Computed values

Q: What does PET-OMAD-S (machine-learned potential) give for MgCdZnSe$_3$ in #156?
A: The Hill shear modulus is 17.27 GPa, the Young's modulus (Voigt–Reuss–Hill average) is 46.66 GPa, the stiffness matrix element C11 is 79.25 GPa, the stiffness matrix element C12 is 40.31 GPa, the stiffness matrix element C13 is 35.00 GPa and the stiffness matrix element C33 is 89.76 GPa.

Q: What does MACE-MPA-0 (machine-learned potential) give for monoclinic Pb4SSeTe2 in No. 12?
A: The Hill shear modulus is 21.50 GPa and the Young's modulus (Voigt–Reuss–Hill average) is 55.01 GPa.

Q: What does PET-OMat-S (machine-learned potential) give for PbCu$_2$S$_2$ in #139?
A: The Hill shear modulus is 10.21 GPa, the Young's modulus (Voigt–Reuss–Hill average) is 29.19 GPa, the stiffness matrix element C11 is 106.2 GPa, the stiffness matrix element C12 is 49.09 GPa, the stiffness matrix element C13 is 51.67 GPa and the stiffness matrix element C33 is 99.43 GPa.

Q: What does PET-MAD-S 1.6 (machine-learned potential) give for LaAuGa3 in I-4m2?
A: The Hill shear modulus is 32.95 GPa, the Young's modulus (Voigt–Reuss–Hill average) is 87.04 GPa, the stiffness matrix element C11 is 130.6 GPa, the stiffness matrix element C12 is 42.11 GPa, the stiffness matrix element C13 is 61.49 GPa and the stiffness matrix element C33 is 141.7 GPa.